Computed values

compound, symmetry, system, functional, remark, defect formation enthalpy ΔHf [eV]
NaSb, P21/c, "neutral O interstitial, 32-atom cell, Sb-rich", RPBE, doubtful: it includes the strain energy of another functional's geometry, -1.8
IrPt₂PdSi₄, "Pm, #6", "neutral palladium vacancy defect (VPd), biaxially strained by +2% in the (001) plane (ordered-cell indices), supercell of 32 atoms, chemical potentials of the pure elements", DFT (r2SCAN), doubtful: it includes the strain energy of another functional's geometry, 2.4